Calculated properties

gas-phase reaction Si(CH3)3(NHSi(CH3)3) + Si(OH)(CH3)(OSiH3)2 → Si(CH3)(OSiH3)2(OSi(CH3)3) + Si(CH3)3(NH2), second reactant: a molecular model of a silanol beside a methyl; surface modeled: a low-k organosilicate / transition-state theory with Eckart tunneling on r2SCAN-D4//ωB97X-D3(BJ) (remark: not checked against measurements) / log10 of the rate constant in cm³ molecule⁻¹ s⁻¹ (100 °C, high-pressure limit) -26.8 / log10 of the rate constant in cm³ molecule⁻¹ s⁻¹ (200 °C, high-pressure limit) -25.1 / log10 of the rate constant in cm³ molecule⁻¹ s⁻¹ (300 °C, high-pressure limit) -23.9 / log10 of the rate constant in cm³ molecule⁻¹ s⁻¹ (400 °C, high-pressure limit) -23.1
bare Co(0001) slab, surface Co atom (bonded to 9 Co, and to F of the adsorbate; level with the adsorbate-free surface's top heavy atom; one of 6 alike) beside reacted NF3 (split into N (on Co) and 3 × F (on Co)), adsorbed at an areal density of 1.19/nm² / r2SCAN ΔSCF on r2SCAN+rVV10 geometries (remark: its lab check passed, but had no case like this; other products may be lower; about the mean of a spin-split line) / core-level Co 2p3/2 binding-energy shift (relative to the substrate's own line) -0.04 eV / initial-state part of the Co 2p3/2 shift (relative to the substrate's own line) -0.07 eV / final-state (screening) part of the Co 2p3/2 shift (relative to the substrate's own line) 0.03 eV
trigonal Ag₃O (space group P3̄1m, No. 162), r2SCAN lattice parameters and atomic positions / PBEsol + Boltzmann transport with a constant mean free path (remark: not checked against measurements; it has a gap, or nearly one, in some functional, so may be no metal) / transverse orbital magnetoresistance Δρ/ρ (averaged over three axes, with field times mean free path at 100 T nm) 0.84 % / transverse orbital magnetoresistance Δρ/ρ (averaged over three axes, with field times mean free path at 1000 T nm) 48 % / longitudinal orbital magnetoresistance Δρ/ρ (averaged over three axes, with field times mean free path at 100 T nm) 0.28 % / longitudinal orbital magnetoresistance Δρ/ρ (averaged over three axes, with field times mean free path at 1000 T nm) 12 %
C11b WSi2(110) / 4 atomic planes of rock-salt TiN(001) / C11b WSi2(110) junction, bottom-to-top order, 6:12:6 commensurate interface supercell (surface cells per layer), max. strain 2.3%, layer-to-layer twist of close-packed rows 3°, then 3° / RPBE (remark: the same calculation in r2SCAN missed its lab check; an idealized interface) / work of adhesion (between the TiN and the upper WSi2) 0.93 J/m²